Mn on an Al site at the Σ3 (112)[1-10] symmetric tilt grain boundary of L1_2-ordered Al3Sc, one solute atom per 1.64 nm² / DFT-PBEsol (remark: not checked against measurements) / segregation energy from a substitutional site in bulk Al3Sc (negative if bound) (most stable site) 0.07 eV